Computed values

Task: estimate the HSE06-D3(BJ)//r²SCAN+rVV10 result for the reaction Cl* + Hf(MeCp)2Me(OMe) → Me* + Hf(MeCp)2Cl(OMe) (Hf(MeCp)2Me(OMe) = methoxo(methyl)bis(methylcyclopentadienyl)hafnium) on chlorinated (-111) face of monoclinic-phase HfO2 with 2.3 singly coordinated and 6.9 bridging Cl ligands per nm² (1.31 nm² cell) (remark: r2SCAN+rVV10 missed its lab check on barriers; includes the strain of a crowded layer).
Answer: activation barrier (from the adsorbed state) 1.66 eV and transition-state energy (relative to the separated reactants) 0.70 eV

Q: What does RPBE//r²SCAN+rVV10 give for the reaction C5H9O2* → C4H9* + CO2 at a full inhibitor layer of pivalic acid (bound by tBuCOOH → C5H9O2* + ½ H2; 3.9 per nm²) on bare TiN(100) slab (1.78 nm² cell) (remark: r2SCAN+rVV10 missed its lab check on layers' densities and losses; from a constrained structure, not a true saddle; its electronic state is in doubt; the path was followed in a higher electronic state; the saddle may be that of another motion)?
A: The activation barrier is 2.07 eV.